Simulation summary

## double perovskite TaLa2LiO6, electrons
HSE06 + spin-orbit coupling results
Seebeck coefficient at 600 K (doping 1e+18 per cm³): -697 μV/K
Seebeck coefficient at 600 K (doping 1e+19 per cm³): -499 μV/K
Seebeck coefficient at 600 K (doping 1e+20 per cm³): -305 μV/K
Seebeck coefficient at 600 K (doping 1e+21 per cm³): -131 μV/K

## Ta3VMoSe10 (tantalum vanadium molybdenum selenide) (R3m)
r²SCAN + spin-orbit coupling results
spin magnetisation: 0.12 T